DFT results

| Crystal | Space group | Functional | Result | experiment |
|---|---|---|---|---|
| LaZr6Ni7In3Bi4 | #146 | r2SCAN | D_calc 8.84 g/cm³; signed distance to the hull of all other phases (positive above) 62 meV/atom; atomization energy per atom 4.69 eV per atom | - |
| VO | Cmcm | r2SCAN+U | D_calc 5.55 g/cm³ | VO (rock salt, Fm-3m): density 5.55 g/cm³ (298.15 K, highly defective lattice, about 15% below X-ray density, pyknometry) |